DFT results

the reaction cyclo[C(CH2CH3)(O)CHCHCHCH]* + O* → cyclo[C(CH2CH3)(O)CHCCHCH]* + OH* on Rh(211) by harmonic transition-state theory on RPBE//rev-vdW-DF2 (remark: a lower minimum lies just before the saddle) → log10 k_fwd (s⁻¹ per site, unit coverages) at 200 °C 2.3, log10 k_fwd (s⁻¹ per site, unit coverages) at 300 °C 4.2, log10 k_fwd (s⁻¹ per site, unit coverages) at 400 °C 5.5
Cu substituting for Al at the (101)[010] symmetric tilt grain boundary in θ-CuAl2, 1.08 solute atoms per nm² by RPBE (remark: not checked against measurements; a lower structure of the clean boundary exists) → segregation energy from the same sort of site in bulk CuAl2 (negative if bound) at the most stable site -0.48 eV
bare Cu(111), tetrakis(dimethylamido)hafnium adsorbed on a full inhibitor layer of trichloro(propyl)silane (bound by Si(nPr)Cl3 → SiC3H7Cl2* + Cl*; 2.0 per nm²), 1.48 nm² cell by r²SCAN+rVV10 (remark: not checked against measurements) → ΔE_ads for the molecularly adsorbed state (negative = stable) -0.74 eV
an adlayer of CN on Ni-terminated δ-Ni2Si(100) (axes b < a < c), 1.05 nm² cell by RPBE//rev-vdW-DF2 (remark: not checked against measurements; the surface itself rearranges; at best metastable in rev-vdW-DF2) → mean energy of formation per adspecies at a surface density of 9.6 nm⁻², relative to CH4(g), NH3(g) and H2(g) 3.49 eV
the gas-phase dissociative ionization e⁻ + PCl2(OtBu) → PCl(OtBu)⁺ + Cl + 2 e⁻ by ωB97M-V//ωB97X-D3(BJ) (remark: not checked against measurements) → thermochemical threshold at 0 K 10.51 eV
the reactant complex of the gas-phase abstraction CuCl + CH3 → Cu + CH3Cl, doublet by ωB97M-V//ωB97X-D3(BJ) (remark: not checked against measurements) → relative enthalpy at 298 K (vs. separated reactants) -111.8 kJ mol⁻¹
β-gallium oxide, defect pair of interstitial H and an O monovacancy, on O bonded to 4 Ga at 2.01 Å on average, magnetization 0 μB per cell at charge +3 and 1 μB per cell at charge +2, not the lowest-energy form at charge +2 by DD-r²SCAN (remark: one charge is never the lowest (negative U); the pair isn't bound at some charges; the host also self-traps holes; such values missed their lab check) → vertical PL energy, valence band hole captured by the defect at q = +2 3.06 eV
aqueous SiCl2(OH)-Cl + H2O reaction (Si–Cl cleavage assisted by HF), 3 additional explicit H₂O, etchant at 1 mol L⁻¹, associative reaction path by r²SCAN-D4/SMD//B3LYP-D4 (remark: this method missed its lab check) → Δ‡G at 25 °C (greatest increase from the reactants or any preceding local minimum, counting those off the path) 55.1 kJ mol⁻¹, log10 of the per-bond transition state theory rate in s⁻¹ at 25 °C in 1 M etchant 3.1